{"formula": "Cd5ZnO6", "sg": "P-3m1, no. 164", "case": "+4.5% biaxial strain in the (0001) plane", "xc": "PBE+D4", "energy difference ΔE with respect to the unstrained lattice [meV/atom]": 29.62, "mean in-plane normal stress in the tension-positive convention [GPa]": 8.008}
{"formula": "AgCuSe", "sg": "Cmcm", "case": "+5.4% shear strain between [001] and [100]", "xc": "MACE-MPA-0+D3(BJ) (machine-learned potential)", "energy difference ΔE with respect to the unstrained lattice [meV/atom]": 3.234, "shear stress [GPa]": 1.020}
{"formula": "Ta3W3N4", "sg": "P4mm, no. 99", "case": "+2.25% uniaxial strain along [001]", "xc": "optB88-vdW", "remark": "doubtful", "energy difference ΔE with respect to the unstrained lattice [meV/atom]": 7.308}
{"formula": "RbN2", "sg": "I4/mmm, no. 139", "case": "+1.5% biaxial strain in the (100) plane, other dimensions held", "xc": "PET-OMat-S (machine-learned potential)", "energy difference ΔE with respect to the unstrained lattice [meV/atom]": 1.864, "mean in-plane normal stress in the tension-positive convention [GPa]": 0.802}
{"formula": "In4Al4As7Sb", "sg": "Pm, no. 6", "case": "-1% biaxial strain in the (001) plane", "xc": "MACE-MPA-0 (machine-learned potential)", "energy difference ΔE with respect to the unstrained lattice [meV/atom]": 1.085, "mean in-plane normal stress in the tension-positive convention [GPa]": -0.652}
{"formula": "InVO4", "sg": "I4_1/a, no. 88", "case": "-0.75% uniaxial strain along [110]", "xc": "DFT (PBEsol)", "energy difference ΔE with respect to the unstrained lattice [meV/atom]": 0.199, "uniaxial stress (+ tensile, − compressive) [GPa]": -0.734}
{"formula": "CsH2PO4", "sg": "P21", "case": "-0.8% biaxial strain in the (001) plane", "xc": "PBE+D3(BJ)", "energy difference ΔE with respect to the unstrained lattice [meV/atom]": 0.364, "mean in-plane normal stress in the tension-positive convention [GPa]": -0.495}
{"formula": "cubic CsO4Cl", "sg": "F-43m", "case": "-1% uniaxial strain along [110]", "xc": "DFT (LDA)", "energy difference ΔE with respect to the unstrained lattice [meV/atom]": 0.126, "uniaxial stress (+ tensile, − compressive) [GPa]": -0.210}
{"formula": "MgZnO2", "sg": "R-3m, no. 166", "case": "+0.8% biaxial strain in the (0001) plane", "xc": "PBE+D3", "energy difference ΔE with respect to the unstrained lattice [meV/atom]": 1.284, "mean in-plane normal stress in the tension-positive convention [GPa]": 2.593}
{"formula": "ScNbO4", "sg": "Cmmm", "case": "+1.5% uniaxial strain along [100]", "xc": "MACE-MPA-0 (machine-learned potential)", "energy difference ΔE with respect to the unstrained lattice [meV/atom]": 3.312, "uniaxial stress (+ tensile, − compressive) [GPa]": 5.743}
{"formula": "Ga2AlPAs2", "sg": "Imm2", "case": "-1.2% uniaxial strain along [001]", "xc": "DFT (LDA)", "energy difference ΔE with respect to the unstrained lattice [meV/atom]": 0.798, "uniaxial stress (+ tensile, − compressive) [GPa]": -0.970}
{"formula": "Ti2NbVN4", "sg": "C2/m", "case": "+3.6% biaxial strain in the (001) plane, other dimensions held", "xc": "PET-MAD-S 1.6 (machine-learned potential)", "energy difference ΔE with respect to the unstrained lattice [meV/atom]": 45.27, "mean in-plane normal stress in the tension-positive convention [GPa]": 19.16}
{"formula": "HfZrTiN3", "sg": "P3m1", "case": "-0.75% biaxial strain in the (0001) plane", "xc": "PET-OMat-S (machine-learned potential)", "energy difference ΔE with respect to the unstrained lattice [meV/atom]": 1.668, "mean in-plane normal stress in the tension-positive convention [GPa]": -3.190}
{"formula": "PtSi2C2Sn", "sg": "Imm2, no. 44", "case": "+2% uniaxial strain along [100], other dimensions held", "xc": "DFT (PBE)", "energy difference ΔE with respect to the unstrained lattice [meV/atom]": 5.413, "uniaxial stress (+ tensile, − compressive) [GPa]": 5.908}
{"formula": "Ni2InBi", "sg": "Pmn2_1, no. 31", "case": "+3% biaxial strain in the (010) plane", "xc": "PET-OMAD-S (machine-learned potential)", "energy difference ΔE with respect to the unstrained lattice [meV/atom]": 8.446, "mean in-plane normal stress in the tension-positive convention [GPa]": 2.546}
{"formula": "D023 HfAl3", "case": "+2% biaxial strain in the (110) plane", "xc": "PET-OMat-S (machine-learned potential)", "energy difference ΔE with respect to the unstrained lattice [meV/atom]": 9.285, "mean in-plane normal stress in the tension-positive convention [GPa]": 4.233}
{"formula": "δ′-Ti2N", "case": "+3% biaxial strain in the (001) plane, other dimensions held", "xc": "PET-OMat-S (machine-learned potential)", "energy difference ΔE with respect to the unstrained lattice [meV/atom]": 31.70, "mean in-plane normal stress in the tension-positive convention [GPa]": 12.09}
{"formula": "HfZrO4", "sg": "Pmmn, no. 59", "case": "+0.8% biaxial strain in the (001) plane", "xc": "DFT (PBE)", "energy difference ΔE with respect to the unstrained lattice [meV/atom]": 2.227, "mean in-plane normal stress in the tension-positive convention [GPa]": 4.270}
{"formula": "Y2O3", "sg": "R-3c, no. 167", "case": "+0.75% biaxial strain in the (0001) plane", "xc": "PET-OMAD-S (machine-learned potential)", "energy difference ΔE with respect to the unstrained lattice [meV/atom]": 1.877, "mean in-plane normal stress in the tension-positive convention [GPa]": 2.656}
{"formula": "CuSe2O5", "sg": "C2/c, no. 15", "case": "-0.75% biaxial strain in the (010) plane", "xc": "SevenNet-0+D3(BJ) (machine-learned potential)", "remark": "not the ground state", "energy difference ΔE with respect to the unstrained lattice [meV/atom]": 0.171, "mean in-plane normal stress in the tension-positive convention [GPa]": -0.279}
{"formula": "Ga3PAs2", "sg": "Imm2, no. 44", "case": "+2.25% shear strain between [010] and [100]", "xc": "SevenNet-l3i5 (machine-learned potential)", "energy difference ΔE with respect to the unstrained lattice [meV/atom]": 0.815, "shear stress [GPa]": 0.516}
{"formula": "InGa2Sb3", "sg": "I-4m2, no. 119", "case": "+2.4% biaxial strain in the (100) plane, other dimensions held", "xc": "DFT (r2SCAN)", "energy difference ΔE with respect to the unstrained lattice [meV/atom]": 11.73, "mean in-plane normal stress in the tension-positive convention [GPa]": 2.502}
{"formula": "SiO2", "sg": "C2/c, no. 15", "case": "-1.5% biaxial strain in the (001) plane", "xc": "PBE+D3", "energy difference ΔE with respect to the unstrained lattice [meV/atom]": 2.186, "mean in-plane normal stress in the tension-positive convention [GPa]": -1.226}
{"formula": "cubic LaAlO3", "sg": "Pm-3m, no. 221", "case": "+2% biaxial strain in the (001) plane", "xc": "revPBE+D3(BJ)", "energy difference ΔE with respect to the unstrained lattice [meV/atom]": 9.770, "mean in-plane normal stress in the tension-positive convention [GPa]": 6.984}
{"formula": "CoNiIn", "sg": "P3m1", "case": "+3% biaxial strain in the (0001) plane", "xc": "SevenNet-l3i5 (machine-learned potential)", "energy difference ΔE with respect to the unstrained lattice [meV/atom]": 18.06, "mean in-plane normal stress in the tension-positive convention [GPa]": 6.769}
{"formula": "Ga2SeS", "case": "nanosheet, +1% uniaxial strain along a shortest lattice vector", "xc": "PBE+D3(BJ)", "energy difference ΔE with respect to the unstrained lattice [meV/atom]": 0.727, "uniaxial stress as force per unit width (positive for tension) [N/m]": 0.770}
{"formula": "PdNi3Ge2Si2", "sg": "Pm, no. 6", "case": "-0.5% biaxial strain in the (001) plane", "xc": "PET-OMat-S (machine-learned potential)", "energy difference ΔE with respect to the unstrained lattice [meV/atom]": 0.421, "mean in-plane normal stress in the tension-positive convention [GPa]": -0.988}
{"formula": "Ag3Cu3Sn2", "sg": "Pm, no. 6", "case": "+3% biaxial strain in the (001) plane", "xc": "DFT (PBEsol)", "remark": "doubtful", "energy difference ΔE with respect to the unstrained lattice [meV/atom]": 13.75}
{"formula": "Sn2GeSi2", "sg": "Imm2", "case": "+1.2% uniaxial strain along [100]", "xc": "GFN1-xTB (tight binding)", "energy difference ΔE with respect to the unstrained lattice [meV/atom]": 0.822, "uniaxial stress (+ tensile, − compressive) [GPa]": 0.790}
{"formula": "TiPBr", "sg": "P-6m2, no. 187", "case": "-1.5% biaxial strain in the (0001) plane", "xc": "vdW-DF2", "energy difference ΔE with respect to the unstrained lattice [meV/atom]": 4.813, "mean in-plane normal stress in the tension-positive convention [GPa]": -2.065}
{"formula": "Ba3ZrTi2O9", "sg": "Cmmm, no. 65", "case": "+1.6% uniaxial strain along [100]", "xc": "rigid-ion Morse (force field)", "energy difference ΔE with respect to the unstrained lattice [meV/atom]": 2.693, "uniaxial stress (+ tensile, − compressive) [GPa]": 3.971}
{"formula": "GePb3C3Sn", "sg": "Pm, no. 6", "case": "+2% biaxial strain in the (100) plane, other dimensions held", "xc": "DFT (PBEsol)", "remark": "doubtful", "energy difference ΔE with respect to the unstrained lattice [meV/atom]": 8.786}